## gas-phase ligand-exchange reaction TiH2I2 + BH3 → TiH3I + BH2I
PW6B95-D3(BJ)//ωB97X-D3(BJ) results
remark: not checked against measurements
reaction enthalpy at 298 K: 123.7 kJ/mol

## oxidative addition MoBr4(g) + CH3OH(g) → MoH(CH3O)Br4(g)
CCSD(T)//ωB97X-D3(BJ) results
remark: the same calculation in ωB97M-V missed its lab check on transition metals' reaction enthalpies
reaction enthalpy at 298 K: 89.2 kJ/mol

## gas-phase reaction CH3CH2NH2 → C2H5 + NH2
r2SCAN-D4//PBE0-D3(BJ) results
remark: not checked against measurements
reaction enthalpy at 298 K: 321.5 kJ/mol

## gas-phase conversion of Al(CH3)2Cl to Al(SiCl3)(CH3)2 via silylation by Si2Cl6 with release of SiCl4
PW6B95-D3(BJ)//ωB97X-D3(BJ) results
remark: not checked against measurements
reaction enthalpy at 298 K: 67.5 kJ/mol